DFT-HSE06 gives MnV2Se2S2 [C2/m] a calculated band gap Eg of 1.10 eV.

DFT-HSE06 gives LiCoP2O7 [P21, no. 4] a calculated band gap Eg of 2.90 eV.